Relaxed structures from a DFT study of these cases, among others:
- the reaction OH(surface) + HCl(g) → Cl(surface) + H2O(g) on α-quartz SiO2(0001) with 9.7 geminal silanols per nm², after replacing 0.7 OH per nm² by Cl
- the reaction OH(surface) + 1/2 Cl2(g) → Cl(surface) + 1/2 O2(g) + 1/2 H2(g) on α-quartz SiO2(0001) with 9.7 geminal silanols per nm², after replacing 0.7 OH per nm² by Cl
- the reaction OH(surface) + HCl(g) → Cl(surface) + H2O(g) on α-quartz SiO2(0001) with 9.7 geminal silanols per nm², after replacing 3.5 OH per nm² by Cl
- the reaction OH(surface) + 1/2 Cl2(g) → Cl(surface) + 1/2 O2(g) + 1/2 H2(g) on α-quartz SiO2(0001) with 9.7 geminal silanols per nm², after replacing 3.5 OH per nm² by Cl
- the removal of one surface atom as SiCl4(g) on α-quartz SiO2(0001) with 9.7 geminal silanols per nm², after replacing 3.5 OH per nm² by Cl
- the reaction OH(surface) + HCl(g) → Cl(surface) + H2O(g) on α-quartz SiO2(0001) with 9.7 geminal silanols per nm², after replacing 6.3 OH per nm² by Cl
- the reaction OH(surface) + 1/2 Cl2(g) → Cl(surface) + 1/2 O2(g) + 1/2 H2(g) on α-quartz SiO2(0001) with 9.7 geminal silanols per nm², after replacing 6.3 OH per nm² by Cl
- the removal of one surface atom as SiCl4(g) on α-quartz SiO2(0001) with 9.7 geminal silanols per nm², after replacing 6.3 OH per nm² by Cl

They can include metastable forms and reference structures, such as a clean host or a free molecule. Learned potentials proposed many of the starting structures, and made any amorphous part.

The surface at one coverage (ClH27O83Si35), relaxed in r2SCAN+rVV10 with the first 56 atoms held:
146
Lattice="12.8783 0 0 -6.4392 11.153 0 0 0 29" pbc="T T F"
O 4.898 0.035 2
H 0.004 0.703 2.009
O 0.299 1.628 2
H 8.283 2.296 2.009
O 8.578 3.221 2
H 3.683 3.89 2.009
O 3.978 4.815 2
H -0.916 5.483 2.009
O -0.621 6.408 2
H 7.363 7.076 2.009
O 7.658 8.001 2
H 2.764 8.669 2.009
O 3.058 9.595 2
H -1.836 10.263 2.009
H 6.634 0.006 2.192
H 2.035 1.599 2.192
H 10.314 3.192 2.192
H 5.714 4.786 2.192
H 1.115 6.379 2.192
H -3.484 7.972 2.192
H 4.794 9.565 2.192
O 7.541 0.274 2.441
O 2.942 1.867 2.441
O -1.658 3.46 2.441
O 6.621 5.053 2.441
O 2.022 6.647 2.441
O -2.578 8.24 2.441
O 5.701 9.833 2.441
Si 4.106 0.968 3.098
Si -0.493 2.562 3.098
Si 7.786 4.155 3.098
Si 3.187 5.748 3.098
Si -1.413 7.341 3.098
Si 6.866 8.935 3.098
Si 2.267 10.528 3.098
O 9.677 0.513 3.697
O 5.077 2.107 3.697
O 0.478 3.7 3.697
O 8.757 5.293 3.697
O 4.157 6.887 3.697
O -0.442 8.48 3.697
O -5.042 10.073 3.697
O -0.869 1.538 4.291
O 7.41 3.131 4.291
O 2.81 4.724 4.291
O -1.789 6.317 4.291
O 6.49 7.911 4.291
O 1.891 9.504 4.291
O -2.709 11.097 4.291
Si 10.744 0.739 4.89
Si 6.144 2.333 4.89
Si 1.545 3.926 4.89
Si -3.054 5.519 4.89
Si 5.225 7.113 4.89
Si 0.625 8.706 4.89
Si -3.974 10.299 4.89
O 6.618 0.918 5.497
O 2.017 2.505 5.483
O 10.304 4.098 5.47
O 5.695 5.695 5.49
O 1.111 7.29 5.483
O -3.506 8.874 5.478
O 4.777 10.473 5.491
O 10.069 1.574 6.096
O 5.459 3.175 6.092
O 0.878 4.767 6.099
O 9.133 6.346 6.091
O 4.546 7.946 6.097
O -0.059 9.54 6.089
O -4.652 11.13 6.096
Si 1.745 1.473 6.696
Si 10.032 3.072 6.686
Si 5.43 4.667 6.708
Si 0.84 6.263 6.701
Si -3.791 7.842 6.687
Si 4.495 9.44 6.701
Si -0.1 11.03 6.703
O 7.629 8.059 7.35
O 4.877 0.081 7.359
O 0.287 1.676 7.362
O 8.58 3.28 7.356
O 3.998 4.901 7.418
O -0.617 6.484 7.363
O 3.039 9.645 7.367
O 7.471 0.1 7.836
O 2.883 1.709 7.819
O -1.703 3.321 7.801
O 6.585 4.898 7.816
O 1.979 6.506 7.825
O -2.664 8.068 7.818
O 5.625 9.668 7.838
Si 4.178 1.015 8.479
Si -0.41 2.63 8.466
Si 7.879 4.208 8.479
Si 3.26 5.825 8.525
Si -1.341 7.419 8.467
Si 6.936 8.989 8.475
Si 2.326 10.556 8.499
O 9.832 0.505 9.007
O 5.26 2.098 8.984
O 0.675 3.705 8.972
O 8.95 5.297 8.993
O -0.323 8.564 8.954
O -4.88 10.082 8.99
O 4.317 6.926 9.077
O 3.728 0.182 9.788
O -0.882 1.807 9.774
O 7.441 3.341 9.77
O 2.8 4.98 9.818
O -1.758 6.566 9.778
O 6.519 8.133 9.789
O 1.887 9.698 9.794
Si 10.751 0.911 10.274
Si 6.195 2.436 10.263
Si 1.567 4.045 10.288
Si -2.998 5.656 10.271
Si 5.367 7.124 10.287
Si 0.598 8.834 10.269
Si -3.959 10.433 10.281
O 6.171 5.827 10.804
O 6.937 1.192 10.975
O 2.345 2.793 10.959
O -2.259 4.397 10.972
O 1.198 7.525 10.957
O -3.222 9.183 10.991
O 5.095 10.836 10.996
H 5.734 4.992 11.089
H 0.771 6.673 11.146
H 6.533 0.315 11.159
H 1.933 1.934 11.179
H 10.189 3.543 11.178
H -3.621 8.311 11.181
H 0.609 0.003 11.283
O 1.565 0.181 11.294
H 8.866 1.595 11.265
O 9.822 1.787 11.293
H 4.328 3.173 11.271
O 5.288 3.341 11.286
H -0.349 4.653 11.277
O 0.602 4.863 11.318
H 8.018 6.311 11.287
O 8.964 6.542 11.297
H -1.235 9.597 11.299
O -0.283 9.793 11.27
H 4.633 10.074 11.371
Cl 4.368 7.92 11.891

The surface at one coverage (Cl5H23O79Si35), relaxed in r2SCAN+rVV10 with the first 56 atoms held:
142
Lattice="12.8783 0 0 -6.4392 11.153 0 0 0 29" pbc="T T F"
O 4.898 0.035 2
H 0.004 0.703 2.009
O 0.299 1.628 2
H 8.283 2.296 2.009
O 8.578 3.221 2
H 3.683 3.89 2.009
O 3.978 4.815 2
H -0.916 5.483 2.009
O -0.621 6.408 2
H 7.363 7.076 2.009
O 7.658 8.001 2
H 2.764 8.669 2.009
O 3.058 9.595 2
H -1.836 10.263 2.009
H 6.634 0.006 2.192
H 2.035 1.599 2.192
H 10.314 3.192 2.192
H 5.714 4.786 2.192
H 1.115 6.379 2.192
H -3.484 7.972 2.192
H 4.794 9.565 2.192
O 7.541 0.274 2.441
O 2.942 1.867 2.441
O -1.658 3.46 2.441
O 6.621 5.053 2.441
O 2.022 6.647 2.441
O -2.578 8.24 2.441
O 5.701 9.833 2.441
Si 4.106 0.968 3.098
Si -0.493 2.562 3.098
Si 7.786 4.155 3.098
Si 3.187 5.748 3.098
Si -1.413 7.341 3.098
Si 6.866 8.935 3.098
Si 2.267 10.528 3.098
O 9.677 0.513 3.697
O 5.077 2.107 3.697
O 0.478 3.7 3.697
O 8.757 5.293 3.697
O 4.157 6.887 3.697
O -0.442 8.48 3.697
O -5.042 10.073 3.697
O -0.869 1.538 4.291
O 7.41 3.131 4.291
O 2.81 4.724 4.291
O -1.789 6.317 4.291
O 6.49 7.911 4.291
O 1.891 9.504 4.291
O -2.709 11.097 4.291
Si 10.744 0.739 4.89
Si 6.144 2.333 4.89
Si 1.545 3.926 4.89
Si -3.054 5.519 4.89
Si 5.225 7.113 4.89
Si 0.625 8.706 4.89
Si -3.974 10.299 4.89
O 6.654 0.922 5.48
O 2 2.501 5.484
O 10.302 4.104 5.5
O 5.705 5.689 5.468
O 1.079 7.282 5.493
O -3.457 8.891 5.476
O 4.757 10.464 5.476
O 10.079 1.575 6.106
O 5.447 3.156 6.084
O 0.861 4.758 6.099
O 9.162 6.362 6.095
O 4.526 7.94 6.091
O -0.028 9.549 6.106
O -4.68 11.13 6.084
Si 1.721 1.468 6.696
Si 10.024 3.07 6.711
Si 5.4 4.653 6.669
Si 0.816 6.251 6.708
Si -3.742 7.861 6.688
Si 4.493 9.436 6.694
Si -0.067 11.05 6.697
O 4.911 0.128 7.333
O 3.934 4.866 7.302
O 7.671 8.09 7.31
O 0.28 1.702 7.393
O 8.562 3.28 7.367
O -0.62 6.455 7.418
O 3.06 9.663 7.409
O 7.5 0.133 7.839
O 2.863 1.696 7.811
O 6.518 4.876 7.812
O 1.969 6.486 7.818
O -2.611 8.091 7.825
O 5.65 9.67 7.789
O -1.732 3.296 7.859
Si 6.963 9.006 8.439
Si 4.171 1.019 8.461
Si -0.445 2.598 8.528
Si 7.821 4.201 8.469
Si 3.263 5.777 8.456
Si -1.353 7.375 8.534
Si 2.336 10.585 8.527
O -4.878 10.126 8.939
O 5.181 2.176 8.961
O 8.838 5.344 8.97
O 4.361 6.83 8.98
O 9.836 0.507 9.11
O 0.601 3.697 9.099
O -0.271 8.43 9.11
O 3.774 0.122 9.731
O 2.851 4.859 9.725
O 6.567 8.079 9.7
O -0.874 1.729 9.822
O 7.37 3.341 9.765
O -1.863 6.503 9.799
O 1.865 9.723 9.811
Si 5.328 7.197 10.226
Si -3.92 10.392 10.23
Si 10.932 0.624 10.3
Si 6.052 2.563 10.262
Si 1.702 3.878 10.265
Si -3.189 5.732 10.288
Si 0.809 8.612 10.3
O 1.786 7.348 10.619
O 5.41 10.483 10.61
O 2.495 2.589 10.799
O -3.287 9.096 10.9
O 6.075 5.966 10.958
H 4.99 9.688 11.014
H 2.071 1.735 11.079
H -3.763 8.279 11.147
O 5.168 3.53 11.234
H 5.626 5.122 11.188
H 1.427 6.638 11.176
H 3.484 7.949 11.193
H -5.75 11.117 11.238
O 1.64 0.172 11.263
Cl 6.613 0.949 11.318
H 4.237 3.25 11.304
Cl 10.276 4.096 11.307
H 7.824 6.386 11.29
O 8.77 6.64 11.271
O 4.445 8.096 11.269
Cl 0.781 4.735 11.895
Cl -0.148 9.001 12.038
Cl 10.006 1.039 12.056

The surface at one coverage (Cl9H19O75Si35), relaxed in r2SCAN+rVV10 with the first 56 atoms held:
138
Lattice="12.8783 0 0 -6.4392 11.153 0 0 0 29" pbc="T T F"
O 4.898 0.035 2
H 0.004 0.703 2.009
O 0.299 1.628 2
H 8.283 2.296 2.009
O 8.578 3.221 2
H 3.683 3.89 2.009
O 3.978 4.815 2
H -0.916 5.483 2.009
O -0.621 6.408 2
H 7.363 7.076 2.009
O 7.658 8.001 2
H 2.764 8.669 2.009
O 3.058 9.595 2
H -1.836 10.263 2.009
H 6.634 0.006 2.192
H 2.035 1.599 2.192
H 10.314 3.192 2.192
H 5.714 4.786 2.192
H 1.115 6.379 2.192
H -3.484 7.972 2.192
H 4.794 9.565 2.192
O 7.541 0.274 2.441
O 2.942 1.867 2.441
O -1.658 3.46 2.441
O 6.621 5.053 2.441
O 2.022 6.647 2.441
O -2.578 8.24 2.441
O 5.701 9.833 2.441
Si 4.106 0.968 3.098
Si -0.493 2.562 3.098
Si 7.786 4.155 3.098
Si 3.187 5.748 3.098
Si -1.413 7.341 3.098
Si 6.866 8.935 3.098
Si 2.267 10.528 3.098
O 9.677 0.513 3.697
O 5.077 2.107 3.697
O 0.478 3.7 3.697
O 8.757 5.293 3.697
O 4.157 6.887 3.697
O -0.442 8.48 3.697
O -5.042 10.073 3.697
O -0.869 1.538 4.291
O 7.41 3.131 4.291
O 2.81 4.724 4.291
O -1.789 6.317 4.291
O 6.49 7.911 4.291
O 1.891 9.504 4.291
O -2.709 11.097 4.291
Si 10.744 0.739 4.89
Si 6.144 2.333 4.89
Si 1.545 3.926 4.89
Si -3.054 5.519 4.89
Si 5.225 7.113 4.89
Si 0.625 8.706 4.89
Si -3.974 10.299 4.89
O 6.594 0.894 5.442
O 2.016 2.514 5.495
O 10.313 4.097 5.475
O 5.787 5.727 5.539
O 1.128 7.301 5.488
O -3.516 8.869 5.458
O 4.814 10.477 5.481
O 10.069 1.565 6.098
O 5.481 3.161 6.095
O 0.833 4.797 6.081
O 9.162 6.345 6.112
O 4.517 7.931 6.073
O -0.089 9.536 6.088
O -4.675 11.137 6.09
Si 1.702 1.479 6.696
Si 10.014 3.067 6.683
Si 5.47 4.65 6.713
Si 0.821 6.294 6.718
Si -3.795 7.852 6.681
Si 4.502 9.422 6.662
Si -0.115 11.04 6.669
O 3.978 4.908 7.249
O 8.552 3.285 7.309
O 7.619 8.052 7.331
O 3.034 9.635 7.275
O 4.91 0.149 7.407
O 0.262 1.76 7.364
O -0.557 6.702 7.452
O 7.533 0.127 7.712
O 2.815 1.683 7.843
O 1.965 6.454 7.843
O -2.684 8.159 7.801
O 5.579 9.591 7.849
O -1.771 3.296 7.85
O 6.507 4.712 7.963
Si 3.269 5.732 8.432
Si 2.333 10.524 8.406
Si 4.072 0.97 8.532
Si -0.468 2.631 8.522
Si 6.868 8.879 8.498
Si 7.786 3.926 8.58
Si -1.414 7.527 8.564
O 9.805 0.458 9.013
O 4.266 6.849 9.021
O 0.503 3.781 9.097
O -5.059 10.039 9.09
O 4.989 2.102 9.227
O -0.603 8.763 9.242
O 8.736 5.004 9.322
O 7.437 2.709 9.611
O 2.877 4.7 9.61
O -1.928 6.438 9.636
O 1.826 9.577 9.624
O 3.591 0.009 9.739
O -0.865 1.644 9.745
O 6.495 7.904 9.735
O 6.444 0.152 10.148
Si 10.841 0.667 10.224
Si 6.25 1.766 10.19
Si 0.306 9.706 10.195
Si 1.486 4.263 10.283
Si -2.906 5.363 10.302
Si 5.209 7.105 10.308
Si -3.951 10.129 10.262
O -3.186 8.761 10.596
O -1.997 4.094 10.692
O 5.008 10.396 10.702
Cl 5.785 5.387 11.194
H 4.241 8.847 11.222
H 10.527 3.444 11.312
Cl 0.744 5.862 11.273
H -3.511 8.152 11.273
H 5.78 10.422 11.291
O 4.408 7.917 11.458
Cl 1.863 2.78 11.591
Cl 9.818 1.421 11.836
Cl 9.174 6.1 12.049
Cl -4.897 10.707 11.986
Cl 5.919 2.208 12.133
Cl 0.183 9.119 12.116
H 4.945 8.439 13.17
Cl 5.314 9.248 14.117

The surface at one coverage (Cl9H19O75Si35), relaxed in r2SCAN+rVV10 with the first 56 atoms held:
138
Lattice="12.8783 0 0 -6.4392 11.153 0 0 0 29" pbc="T T F"
O 4.898 0.035 2
H 0.004 0.703 2.009
O 0.299 1.628 2
H 8.283 2.296 2.009
O 8.578 3.221 2
H 3.683 3.89 2.009
O 3.978 4.815 2
H -0.916 5.483 2.009
O -0.621 6.408 2
H 7.363 7.076 2.009
O 7.658 8.001 2
H 2.764 8.669 2.009
O 3.058 9.595 2
H -1.836 10.263 2.009
H 6.634 0.006 2.192
H 2.035 1.599 2.192
H 10.314 3.192 2.192
H 5.714 4.786 2.192
H 1.115 6.379 2.192
H -3.484 7.972 2.192
H 4.794 9.565 2.192
O 7.541 0.274 2.441
O 2.942 1.867 2.441
O -1.658 3.46 2.441
O 6.621 5.053 2.441
O 2.022 6.647 2.441
O -2.578 8.24 2.441
O 5.701 9.833 2.441
Si 4.106 0.968 3.098
Si -0.493 2.562 3.098
Si 7.786 4.155 3.098
Si 3.187 5.748 3.098
Si -1.413 7.341 3.098
Si 6.866 8.935 3.098
Si 2.267 10.528 3.098
O 9.677 0.513 3.697
O 5.077 2.107 3.697
O 0.478 3.7 3.697
O 8.757 5.293 3.697
O 4.157 6.887 3.697
O -0.442 8.48 3.697
O -5.042 10.073 3.697
O -0.869 1.538 4.291
O 7.41 3.131 4.291
O 2.81 4.724 4.291
O -1.789 6.317 4.291
O 6.49 7.911 4.291
O 1.891 9.504 4.291
O -2.709 11.097 4.291
Si 10.744 0.739 4.89
Si 6.144 2.333 4.89
Si 1.545 3.926 4.89
Si -3.054 5.519 4.89
Si 5.225 7.113 4.89
Si 0.625 8.706 4.89
Si -3.974 10.299 4.89
O 10.303 4.081 5.416
O 1.107 7.274 5.45
O 6.585 0.902 5.476
O 2.053 2.508 5.479
O 5.695 5.704 5.5
O -3.416 8.908 5.533
O 4.782 10.492 5.522
O 10.038 1.578 6.086
O 5.441 3.174 6.085
O 0.873 4.75 6.099
O 9.171 6.342 6.106
O 4.504 7.986 6.08
O -0.028 9.53 6.119
O -4.675 11.11 6.079
Si 10.035 3.086 6.65
Si 1.737 1.451 6.658
Si 5.373 4.667 6.697
Si 0.819 6.257 6.67
Si -3.711 7.836 6.717
Si 4.488 9.472 6.747
Si -0.123 11.034 6.699
O 0.257 1.641 7.249
O -0.638 6.471 7.308
O 7.68 8.088 7.273
O 4.847 0.055 7.357
O 8.611 3.37 7.356
O 3.932 4.935 7.367
O 3.125 9.873 7.528
O -1.64 3.331 7.698
O 7.425 0.194 7.819
O 6.49 4.87 7.845
O 1.928 6.523 7.808
O 2.809 1.62 7.851
O 5.649 9.607 7.86
O -2.663 7.917 7.955
Si -0.411 2.549 8.388
Si 4.104 0.923 8.502
Si 7.785 4.177 8.488
Si 3.207 5.846 8.505
Si 6.947 8.883 8.457
Si -1.384 7.131 8.582
Si 2.249 10.725 8.607
O 5.089 2.067 9.042
O 0.683 3.583 8.967
O 4.23 6.964 9.049
O -4.953 10.021 9.065
O 8.693 5.313 9.188
O 9.468 0.831 9.284
O -0.422 8.207 9.306
O 11.928 1.609 9.596
O -1.75 5.924 9.617
O 6.58 7.849 9.641
O 7.334 3.181 9.68
O 2.784 4.895 9.74
O 1.669 9.739 9.74
O -2.745 11.146 9.77
O 10.138 3.367 10.137
Si 10.426 1.767 10.198
Si 1.642 3.883 10.231
Si 9.939 4.978 10.175
Si 5.986 2.564 10.282
Si 5.163 7.429 10.286
Si 0.782 8.536 10.343
Si -3.963 10.251 10.306
O 1.691 7.225 10.569
O 2.555 2.659 10.788
O 5.169 3.714 11.097
Cl -3.303 8.542 11.132
H 4.225 3.49 11.199
H 5.359 5.346 11.246
Cl 4.426 9.077 11.215
H 2.145 1.96 11.321
O 5.33 6.315 11.439
Cl 6.479 1.063 11.528
H 1.944 7 11.479
Cl 0.44 4.499 11.749
Cl 1.42 0.021 11.805
Cl 10.342 1.194 12.126
Cl 9.543 5.41 12.11
Cl 0.026 9.036 12.162
H 4.122 6.383 12.67
Cl 3.029 6.36 13.404

The surface at one coverage (Cl9H19O75Si35), relaxed in r2SCAN+rVV10 with the first 56 atoms held:
138
Lattice="12.8783 0 0 -6.4392 11.153 0 0 0 29" pbc="T T F"
O 4.898 0.035 2
H 0.004 0.703 2.009
O 0.299 1.628 2
H 8.283 2.296 2.009
O 8.578 3.221 2
H 3.683 3.89 2.009
O 3.978 4.815 2
H -0.916 5.483 2.009
O -0.621 6.408 2
H 7.363 7.076 2.009
O 7.658 8.001 2
H 2.764 8.669 2.009
O 3.058 9.595 2
H -1.836 10.263 2.009
H 6.634 0.006 2.192
H 2.035 1.599 2.192
H 10.314 3.192 2.192
H 5.714 4.786 2.192
H 1.115 6.379 2.192
H -3.484 7.972 2.192
H 4.794 9.565 2.192
O 7.541 0.274 2.441
O 2.942 1.867 2.441
O -1.658 3.46 2.441
O 6.621 5.053 2.441
O 2.022 6.647 2.441
O -2.578 8.24 2.441
O 5.701 9.833 2.441
Si 4.106 0.968 3.098
Si -0.493 2.562 3.098
Si 7.786 4.155 3.098
Si 3.187 5.748 3.098
Si -1.413 7.341 3.098
Si 6.866 8.935 3.098
Si 2.267 10.528 3.098
O 9.677 0.513 3.697
O 5.077 2.107 3.697
O 0.478 3.7 3.697
O 8.757 5.293 3.697
O 4.157 6.887 3.697
O -0.442 8.48 3.697
O -5.042 10.073 3.697
O -0.869 1.538 4.291
O 7.41 3.131 4.291
O 2.81 4.724 4.291
O -1.789 6.317 4.291
O 6.49 7.911 4.291
O 1.891 9.504 4.291
O -2.709 11.097 4.291
Si 10.744 0.739 4.89
Si 6.144 2.333 4.89
Si 1.545 3.926 4.89
Si -3.054 5.519 4.89
Si 5.225 7.113 4.89
Si 0.625 8.706 4.89
Si -3.974 10.299 4.89
O 4.812 10.466 5.426
O 6.64 0.934 5.512
O 2.017 2.509 5.497
O 5.747 5.713 5.485
O 1.114 7.305 5.521
O -3.457 8.891 5.484
O 10.334 4.123 5.552
O 10.04 1.555 6.083
O 5.417 3.207 6.065
O 0.869 4.776 6.094
O 9.115 6.354 6.069
O 4.521 7.957 6.08
O -0.102 9.544 6.065
O -4.678 11.128 6.082
Si 1.693 1.468 6.691
Si 9.983 3.039 6.71
Si 5.415 4.699 6.7
Si 0.802 6.261 6.72
Si -3.788 7.843 6.666
Si 4.511 9.466 6.65
Si -0.169 11.03 6.678
O 4.798 0.157 7.265
O 0.217 1.695 7.297
O 8.496 3.28 7.272
O 7.626 8.095 7.277
O 3.069 9.79 7.295
O 4.016 5.135 7.386
O -0.665 6.506 7.35
O 5.674 9.71 7.745
O 7.328 0.014 7.89
O 2.767 1.667 7.875
O 6.51 4.844 7.871
O 1.866 6.483 7.914
O -2.732 8.012 7.871
O 11.012 3.093 7.963
Si 6.96 9.002 8.42
Si 4.118 1.016 8.457
Si 7.798 4.095 8.478
Si 3.296 6.046 8.512
Si -1.439 7.308 8.52
Si 2.205 10.461 8.482
Si -0.595 2.292 8.56
O 5.1 2.166 8.984
O 8.801 5.218 9.046
O 4.061 7.411 8.967
O -4.902 10.108 9.006
O -0.554 8.48 9.17
O 9.469 0.442 9.28
O 11.919 1.079 9.566
Cl 0.538 3.622 9.57
O 1.829 9.319 9.561
O 3.791 0.038 9.706
O 7.391 3.11 9.68
O -1.846 6.312 9.722
O 6.47 8.074 9.662
O 3.164 5.099 9.835
Si 4.917 8.162 10.125
Si 10.754 0.18 10.231
Si 5.969 2.627 10.283
Si -3.155 5.582 10.309
Si 0.511 8.811 10.331
O 4.596 9.741 10.265
Si -3.948 10.438 10.273
H 2.646 5.487 10.552
H 4.485 4.252 10.673
O -3.456 9.103 11.027
O 5.201 3.762 11.117
H 0.007 10.844 11.184
O 6.298 1.379 11.282
O 8.892 6.564 11.29
Cl 10.273 3.955 11.363
Cl 0.979 7.125 11.38
O -0.038 9.882 11.396
Cl 1.503 0.474 11.576
Cl 4.629 7.252 11.898
Cl 10.418 0.718 12.144
H 5.79 1.372 12.11
Si -3.701 7.924 12.1
H -1.128 10.333 12.969
Cl -2.027 7.668 13.214
Cl 7.631 8.361 13.311
Cl 4.717 0.083 13.69

The surface at one coverage (Cl14H14O70Si35), relaxed in r2SCAN+rVV10 with the first 56 atoms held:
133
Lattice="12.8783 0 0 -6.4392 11.153 0 0 0 29" pbc="T T F"
O 4.898 0.035 2
H 0.004 0.703 2.009
O 0.299 1.628 2
H 8.283 2.296 2.009
O 8.578 3.221 2
H 3.683 3.89 2.009
O 3.978 4.815 2
H -0.916 5.483 2.009
O -0.621 6.408 2
H 7.363 7.076 2.009
O 7.658 8.001 2
H 2.764 8.669 2.009
O 3.058 9.595 2
H -1.836 10.263 2.009
H 6.634 0.006 2.192
H 2.035 1.599 2.192
H 10.314 3.192 2.192
H 5.714 4.786 2.192
H 1.115 6.379 2.192
H -3.484 7.972 2.192
H 4.794 9.565 2.192
O 7.541 0.274 2.441
O 2.942 1.867 2.441
O -1.658 3.46 2.441
O 6.621 5.053 2.441
O 2.022 6.647 2.441
O -2.578 8.24 2.441
O 5.701 9.833 2.441
Si 4.106 0.968 3.098
Si -0.493 2.562 3.098
Si 7.786 4.155 3.098
Si 3.187 5.748 3.098
Si -1.413 7.341 3.098
Si 6.866 8.935 3.098
Si 2.267 10.528 3.098
O 9.677 0.513 3.697
O 5.077 2.107 3.697
O 0.478 3.7 3.697
O 8.757 5.293 3.697
O 4.157 6.887 3.697
O -0.442 8.48 3.697
O -5.042 10.073 3.697
O -0.869 1.538 4.291
O 7.41 3.131 4.291
O 2.81 4.724 4.291
O -1.789 6.317 4.291
O 6.49 7.911 4.291
O 1.891 9.504 4.291
O -2.709 11.097 4.291
Si 10.744 0.739 4.89
Si 6.144 2.333 4.89
Si 1.545 3.926 4.89
Si -3.054 5.519 4.89
Si 5.225 7.113 4.89
Si 0.625 8.706 4.89
Si -3.974 10.299 4.89
O 10.361 4.111 5.439
O 6.618 0.909 5.48
O 1.194 7.355 5.548
O -3.499 8.873 5.482
O 4.782 10.476 5.466
O 2.013 2.549 5.573
O 5.533 5.683 5.59
O 0.756 4.853 5.942
O 10.121 1.617 6.112
O 5.453 3.137 6.105
O 9.129 6.338 6.099
O 4.565 7.979 6.086
O -0.079 9.545 6.083
O -4.629 11.137 6.085
Si 1.812 1.446 6.746
Si 10.195 3.124 6.706
Si 0.808 6.279 6.682
Si -3.8 7.839 6.688
Si 4.527 9.461 6.691
Si -0.085 11.034 6.696
Si 5.309 4.598 6.781
O -0.633 6.6 7.325
O 7.613 8.077 7.328
O 4.95 0.104 7.448
O 8.801 3.473 7.445
O 3.084 9.673 7.379
O 0.377 1.549 7.476
O 3.856 4.581 7.521
O -1.42 3.394 7.69
O 7.504 0.11 7.805
O 2.982 1.687 7.835
O 6.523 4.832 7.836
O 5.667 9.733 7.802
O 1.92 6.232 7.87
O -2.714 8.052 7.859
O 1.231 3.814 8.287
Si -0.053 2.834 8.352
Si 2.508 4.811 8.416
Si 7.019 9.125 8.402
Si 7.885 4.272 8.505
Si -1.4 7.392 8.505
Si 2.317 10.54 8.498
Si 4.243 1.015 8.574
O -4.733 10.232 8.765
O -0.488 8.582 9.112
O 5.242 2.12 9.18
O 8.732 5.468 9.213
Cl 9.979 0.789 9.266
Cl 4.229 7.219 9.541
O 7.491 3.27 9.706
O -1.756 6.354 9.691
O 1.824 9.609 9.715
O 3.752 0.161 9.855
O -0.303 2.437 9.902
O 6.742 8.467 9.851
O 2.853 4.718 9.983
Si -3.98 10.428 10.191
Si -2.912 5.392 10.265
Si 0.572 8.796 10.316
Si 6.09 2.845 10.353
O 10.51 3.875 10.363
O 5.247 4.142 10.846
Si 5.564 8.018 10.836
Cl 1.167 7.023 11.028
Si -1.183 3.063 11.101
Cl -3.33 8.734 11.059
Si 3.694 4.285 11.276
Cl 1.154 0.072 11.51
Cl 4.604 9.501 11.803
Cl -0.235 9.768 11.877
Cl 6.551 1.744 11.969
Cl 3.055 2.502 11.967
Cl -0.039 4.27 12.249
Cl 9.5 5.829 12.184
Cl 6.401 6.805 12.189
Cl 10.923 1.677 12.342
Cl 3.439 5.577 12.801
